Task: estimate the r²SCAN result for orthorhombic FeIrZn [Imm2].
Answer: electrons per atom (filled shells, Fe 3d) 6.6, band centre from the Fermi level (filled shells, Fe 3d) -3.50 eV, electrons per atom (filled shells, Ir 5d) 8.3, band centre from the Fermi level (filled shells, Ir 5d) -3.03 eV, electrons per atom (filled shells, Zn 3d) 9.9 and band centre from the Fermi level (filled shells, Zn 3d) -7.62 eV

Q: What does r²SCAN give for trigonal Sr$_6$PtCu [P$\bar{3}$1c]?
A: The shear modulus is 9.9 GPa, the Young's modulus is 25.0 GPa, the Poisson ratio is 0.27, the density is 3.73 g/cm³, the hydrostatic bulk modulus is 18.0 GPa and the universal anisotropy index is 0.05.

Q: What does r2SCAN+U give for rhombohedral VWF$_6$ [R$\bar{3}$]?
A: The electrons per atom (filled shells, V 3d) is 3.3, the band centre from the valence band top (filled shells, V 3d) is -0.95 eV, the electrons per atom (filled shells, W 5d) is 3.4, the band centre from the valence band top (filled shells, W 5d) is -5.00 eV, the electrons per atom (filled shells, F 2p) is 5.6 and the band centre from the valence band top (filled shells, F 2p) is -6.51 eV.

Task: estimate the r2SCAN+rVV10 result for triclinic GaSe$_2$ [P$\bar{1}$].
Answer: field gradient Vzz (Ga) -6.32 ×10²¹ V/m², field gradient's asymmetry (Ga) 0.31, quadrupole coupling size (Ga) 26.1 MHz and highest NQR line (Ga) 13.3 MHz

Q: What does HSE06 give for trigonal KPuTiO$_6$ [P$\bar{3}$1c]?
A: The calculated least direct gap is 3.13 eV.

Task: estimate the r²SCAN result for hexagonal Ca$_{10}$V$_6$O$_{25}$ [P$\bar{6}$].
Answer: mean Bader charge (Ca) 1.63 e, mean Bader charge (V) 2.23 e and mean Bader charge (O) -1.19 e

Q: What does HSE06 give for monoclinic RbC$_4$O$_2$N$_2$H$_3$S [C2/m]?
A: The calculated least direct gap is 3.99 eV and the calculated band gap with spin-orbit coupling is 3.97 eV.

Q: What does r²SCAN give for SrGe2 [Pnma]?
A: The electron effective mass is 0.44 electron masses.

Q: What does r²SCAN give for rhombohedral Lu$_2$(CN$_2$)$_3$ [R32]?
A: The field gradient Vzz (Lu) is -15.2 ×10²¹ V/m², the field gradient's asymmetry (Lu) is 0.00, the quadrupole coupling size (Lu) is 1283 MHz, the highest NQR line (Lu) is 275 MHz, the field gradient Vzz (C) is -4.18 ×10²¹ V/m² and the field gradient's asymmetry (C) is 0.18.

Task: estimate the r²SCAN result for Ni2RhPt3 [P4/mmm].
Answer: permittivity at 633 nm (ε1) -18 and permittivity at 633 nm (ε2) 24

Q: What does r2SCAN+rVV10 give for Ba5Sb4 [Cmce]?
A: The calculated least direct gap with spin-orbit coupling is 0.76 eV.

Q: What does r2SCAN+U give for Li2FeCl4 [Imma]?
A: The electron density of states mass is 12 m_e, the effective density of conduction states at 300 K is 1.1e+21 per cm³, the distance to the next conduction band of its spin is 0.00 eV, the hole mass is 23 m_e, the hole density of states mass is 20 m_e and the effective density of valence states at 300 K is 2.2e+21 per cm³.